DFT results

[HSE06 hybrid DFT] KInS in Cmcm, no. 63, (001) slab, slab thickness = 6.0 Å: IP = 4.18 eV
[PET-OMat-S (machine-learned potential)] ordered Sn0.5Ge0.5Te in Pm, no. 6, point defect Pb_Ge (site 2 of 2), substitution level 1/8: substitution energy E_sub = -0.58 eV
[r2SCAN meta-GGA] Pd2Al in I4/mmm, no. 139, (100) slab, slab thickness = 13.2 Å: surface energy σ = 1.97 J m⁻²
[v2-sregTM] MgAuSb in F-43m, no. 216, (110) slab, slab thickness = 13.7 Å: theoretical energy band gap = 0.00 eV
[M08-SO] ordered ZnSe0.125Te0.875 in Pmm2, no. 25: strong-absorption onset (α = 10 μm⁻¹) = 4.434 eV, reflectance (589 nm) = 18.77 %, refractive index n (λ = 589 nm) = 2.529, refractive index n (λ = 193 nm) = 3.691
[HSE06 hybrid DFT] SrPtAs, (11-20) film, about 11 Å thick (on the ordered crystal's own axes), with Na for the outermost Sr: DOS near E_F (about ±0.2 eV) = 0.442 states/eV per atom
[r2SCAN meta-GGA] Ti3AgCu4 in Pmm2: DOS near E_F (about ±0.4 eV) = 0.758 states/eV per atom
[DFT (PBEsol)] Pb2CdTe3 in P-3m1, (10-10) surface, 11.6 Å film: E_vac − E_CBM = 4.20 eV